Calculated properties

compound; system; functional; remark; G(INT4, adduct) − G(separated reactants) at 25 °C [kJ mol⁻¹]; free energy of intermediate 5 (adduct) at 25 °C with respect to the separated reactants [kJ mol⁻¹]; Gibbs free energy change at 25 °C on going from the separated reactants to transition state 4 (breaking of the Si-O bond) [kJ mol⁻¹]; ΔG of the product complex vs. separated reactants (25 °C) [kJ mol⁻¹]
the aqueous cleavage of the Si-O bond of Si(OSiH3)F2-OSiH3 (a cluster model of SiO2) by acid hydrolysis with H3O⁺; 1 further explicit water, etchant at 1 mol/L, associative path; DLPNO-CCSD(T)/CBS//B3LYP-D4 plus ωB97M-V/SMD solvation; "this method missed its lab check; with so few waters the separated reactants lie too high, so the etchant seems too reactive"; 92.0; 91.0; 90.3; 62.8